Computed values

## Mn3Ti3O in #227
r2SCAN results
enthalpy of formation: -0.90 eV/atom

## Sn2CrHf in #139
r2SCAN results
enthalpy of formation: -0.09 eV/atom

## Sc2Mg2O5 in #12
r2SCAN results
enthalpy of formation: -3.40 eV/atom

## Mn2CsSbBr2 in #8
r2SCAN results
enthalpy of formation: -1.02 eV/atom

## Ti3ScSb4 in #194
r²SCAN+rVV10 results
enthalpy of formation: -0.69 eV/atom

## Ga2C in #10
r2SCAN results
enthalpy of formation: 0.06 eV/atom

## BeSr2Ba2O5 in #26
r2SCAN results
enthalpy of formation: -2.89 eV/atom

## HfCuAg2 in P21/m
r2SCAN results
enthalpy of formation: -0.06 eV/atom

## HfCaO in #63
r2SCAN results
enthalpy of formation: -2.10 eV/atom

## Al4LaSi3 in #63
r2SCAN results
enthalpy of formation: -0.22 eV/atom

## Ga3Sr2Si4 in #164
r2SCAN results
enthalpy of formation: -0.29 eV/atom

## Mo2SnO7 in #14
r²SCAN+rVV10 results
enthalpy of formation: -2.05 eV/atom